Crystal  Symmetry  Case  Method  Remark  Result  experiment
In₄GeP₂S  I4̄2m, no. 121  -  PBEsol  -  arithmetic mean of the Voigt and Reuss shear moduli 26.38 GPa; Young's modulus E in the Hill approximation 68.70 GPa; elastic stiffness coefficient c11 79.08 GPa; elastic stiffness coefficient c12 47.79 GPa; elastic stiffness coefficient c13 46.14 GPa  -
Al₆TaTi  C2/m, no. 12  -  SCAN  -  electronic density of states near the Fermi level (within about 0.2 eV) 0.307 states/eV per atom  -
AlInBaGe₂  P3m1, no. 156  -  PBEsol  -  lowest q = 0 optical phonon frequency ν_opt (minus sign if imaginary) 52.11 cm-1  -
calcite CaCO3  R-3c  -  MN12-SX  -  calculated energy band gap 7.12 eV  -
CuKO  I4/mmm, no. 139  -  DD-r2SCANH  -  calculated Eg^dir 3.984 eV  -
SrBaF4  R-3m  -  HSE12  -  calculated energy band gap 9.29 eV  -
Ca₂SrAs₂  P3̄m1, no. 164  -  HSE06  -  CBM effective mass 0.64 m_e  -
Al₅W  R32, no. 155  -  PBEsol  -  atomic volume 15.2 Å3/atom  -
PtSSe  P3m1, no. 156  under 2 GPa pressure  rev-vdW-DF2  -  atomic volume 18.9 Å3/atom  -
PbSi₃CGe₃  Pmm2, no. 25  ε_biax = +2.4% in the (100) plane  r2SCAN  without LO-TO splitting  maximum zone-center phonon frequency (no LO-TO splitting) 703 cm-1  -
Al4AsSb3  P-4m2  +1% uniaxial strain along [100]  r2SCAN  without LO-TO splitting  maximum zone-center phonon frequency (no LO-TO splitting) 351 cm-1  -
Pb₂Tl₂S₃  C2/m, no. 12  ε_biax = +2% in the (001) plane  BEEF-vdW  -  calculated Eg^dir 1.075 eV  -
In₂Ba₃P₄  C2/c, no. 15  -  MACE-MPA-0+D3(BJ) (machine-learned potential)  -  formation energy from the elements -0.81 eV per atom  -
N₂H₈AtCl  F4̄3m, no. 216  under 6 GPa pressure  PBEsol  -  static relative permittivity 6.9  -
beta-V2O5  P21/m  -1.2% biaxial strain in the (001) plane  DD-r2SCANH  -  calculated energy band gap 3.26 eV  unstrained V2O5 (Pmmn): band gap = 2.2 eV (indirect)
ordered TiTa₀.₅Nb₀.₅Cu₄  C2/m, no. 12  -  r2SCAN  without LO-TO splitting  maximum zone-center phonon frequency (no LO-TO splitting) 308 cm-1  -